compound & case & method & remark & upper limit of log10 k∞ (k∞ in s⁻¹) at 200 °C & upper limit of log10 k∞ (k∞ in s⁻¹) at 300 °C & upper limit of log10 k∞ (k∞ in s⁻¹) at 400 °C \\
\hline
the gas-phase reaction Si(NMe2)3(dmae) → Si(NMe2)3 + dmae & dmae: 2-dimethylaminoethoxo & a collision-limit estimate on ωB97M(2)//PBE0-D3(BJ) & not checked against measurements & -34.1 & -24.4 & -17.5 \\